DFT results

We ran r2SCAN+rVV10 on the reaction Sr-O + NH3 → Sr-NH2 + H-O of one molecule with one Sr-O bond in amorphous SrTiO3 network (at one 2.54 Å bond picked for a low transition state, with the attacked Sr bonded to 6 O, and the leaving O to 1 Ti and 3 Sr at angles of 98°, 109° and 133° to the bond, in the product) (remark: a learned potential made the glass; other bonds change too; the attacked bond doesn't fully break) and found that its Bader charge on the attacked Sr atom is 1.62 e, its net atomic charge of the leaving O from Bader analysis is -1.39 e, its Bader charge of the nitrogen from the molecule is -1.43 e and its Bader effective charge of the H atom that undergoes transfer is 0.60 e.